Simulation summary

At the DFT (r2SCAN) level, tantalum palladium carbide (Ta2PdC) (R-3m, no. 166) shows a lattice parameter along the a axis of 3.081 Å and a lattice constant c of 20.69 Å.